## cubic GaSb [No. 216], B substituting for Ga at the Ga core of a 30° Shockley partial, Burgers vector 1/6⟨112⟩, line along ⟨110⟩, glide plane (111), core structure: glide set, with its core atoms paired along the line, one defect per 17.3 Å of line
r2SCAN results
nearest-neighbor distance of B at the dislocation core, charge state 0: 2.31 Å
Loewdin partial charge of the boron atom at the dislocation core, for overall defect charge 0: -0.64 e
distance from the dislocation core center to the most stable site, q = 0: 4.2 Å
ΔV/V (Voronoi) of its most favorable site in the clean core (q = 0): -4.9 %